First-principles data

Crystal  Symmetry  Case  Functional  Remark  ¹⁷O A_iso [MHz]  Anisotropic ¹⁷O hyperfine coupling constant b (A∥ = a + 2b) [MHz]
monoclinic hafnium oxide  P2₁/c  Ti-on-Hf substitution complexed with a native O interstitial, charge -1, spin 1/2, about C1 symmetry, nucleus: O with 3 Hf at 2.05 to 2.10 Å, 4.43 Å from the atom with the most spin  r2SCAN on HSE06 geometries  this charge is never the stable one; in a test radical the isotropic part was over 25% off the all-electron value  -6.71  -3.86